At the r2SCAN meta-GGA level, the 119Sn Mössbauer spectrum of SrPdSn4 (space group Cmcm) shows a mean isomer shift δ with respect to CaSnO3 or SnO2 of 2.42 mm/s. At the r²SCAN+rVV10 level, MnSbTe (space group P21/c) shows a magnetization M of 1.33 μ_B/atom. According to r²SCAN+U shifted to the HSE06 gap, ZnCrO3 (space group C2/c) has a calculated absorption threshold measured from the band-gap energy of 0.08 eV, a threshold energy for direct absorption of 10 per micrometer of 2.07 eV, a direct contribution to the absorption coefficient at 589 nm of 18 per μm and an ideal solar cell efficiency η (thickness L = 0.5 μm, direct absorption) of 24.8 %. According to r²SCAN+rVV10, Nb2Ba3S9 (space group P21/c) has an electron effective mass at 21° from [10−1] of 1.2 m_e, a b-axis electron effective mass of 1.3 m_e and an electron effective mass at 24° from [101] of 5.4 m_e.